Simulation summary

1. Au5Zn4Al (space group P4/mmm), (110) surface, 4.5 Å film: DFT (r2SCAN) work function 4.6 eV
2. ScPd4Au5 (space group P-1), (001) surface, 6.1 Å film: DFT (PBEsol) work function 5.1 eV
3. TaCr2MnO8, (010) film, thickness ≈ 10 Å, indices referred to the ordered cell, Se substituted for the outermost O: DFT (PBEsol) work function 5.5 eV
4. Rh3Ir, (111) film, thickness of about 11 Å, with substitution of the outermost Ir by Co: hybrid DFT (HSE06) (remark: doubtful) work function 4.7 eV
5. BaMgPdAl (space group R3m), (11-20) surface, 4.5 Å film: DFT (r2SCAN) work function 3.1 eV
6. Mo2V6Nb, (001) film, thickness ≈ 9 Å, indices referred to the ordered cell, Ta substituted for the outermost V: SG4 work function 3.6 eV
7. Ni5Nb3Sb5 (space group C2), (100)-oriented surface, 9.2 Å thick: DFT (r2SCAN) (remark: doubtful: the k-mesh, or the interpolation on it, may be too coarse) work function 4.5 eV
8. Ni2AgCuIn8 (space group P422), (110) surface, 13.9 Å film: DFT (PBEsol) work function 4.5 eV